Simulation summary

[HSE06 on r²SCAN+rVV10 geometries] a free-standing (010) film of 8 cation layers cut from polar orthorhombic (Pca21) Hf0.5Zr0.5O2, polar axis c, Hf and Zr in alternate planes, with 2 × (O replaced by 2 F) on each face per 27 Å² cell (remark: not checked against measurements; the k-mesh can miss a band edge): mean ionization potential (IP) of the top and bottom surfaces = 8.48 eV, EA (average of both surfaces) = 2.89 eV, calculated Eg (counting any surface states) = 5.59 eV
[one-shot HSE06 on r²SCAN+rVV10 orbitals and geometries] free-standing (110) slab of monoclinic (P21/c) ZrO2 with 8 cation layers, bare (remark: this method missed its lab check; the k-mesh can miss a band edge): ionisation energy I from bulk Ev (mean of top and bottom faces) = 6.81 eV
[one-shot HSE06 on r²SCAN+rVV10 orbitals and geometries] isolated slab with 6 metal-atom layers built from bulk ferroelectric Pca21 HfO2 in the (001) orientation, polar axis c, 1×2 cell, with 1 × (F⁻ added on the positive face and O replaced by F on the negative face) per 52 Å² cell (remark: this method missed its lab check; the k-mesh can miss a band edge): ionisation energy I from bulk Ev at the surface with positive bound charge = 9.05 eV, bulk-referenced IP on the negative side of the polarization = 9.30 eV